## ScMnSn (Pnma)
PET-OMat-S (machine-learned potential) results
remark: without LO-TO splitting
highest-frequency Γ mode without LO–TO splitting: 223 cm^-1

## Sr2ZnO3 (P-3m1)
LDA results
remark: without LO-TO splitting
highest-frequency Γ mode without LO–TO splitting: 482 cm^-1

## WRu3FeSi5 (P4mm)
MACE-MPA-0 (machine-learned potential) results
remark: without LO-TO splitting
highest-frequency Γ mode without LO–TO splitting: 398 cm^-1

## CoPt5Zn4 (P4/mmm)
GGA-PBEsol results
remark: without LO-TO splitting
highest-frequency Γ mode without LO–TO splitting: 242 cm^-1

## Sr2NiPdTe4 (C2/m)
PET-OMat-S (machine-learned potential) results
remark: without LO-TO splitting
highest-frequency Γ mode without LO–TO splitting: 230 cm^-1

## MnPt4Zn (P4/mmm)
PET-OMat-S (machine-learned potential) results
remark: not the ground state; without LO-TO splitting
highest-frequency Γ mode without LO–TO splitting: 240 cm^-1

## Fe3Co2Pt4Ni3 (P2/m)
PET-OMat-S (machine-learned potential) results
remark: without LO-TO splitting
highest-frequency Γ mode without LO–TO splitting: 245 cm^-1

## InBN2 (P-6m2)
BEEF-vdW results
remark: doubtful: it relaxed to a cell whose proportions differ from the given one's by over 8%; without LO-TO splitting
highest-frequency Γ mode without LO–TO splitting: 870 cm^-1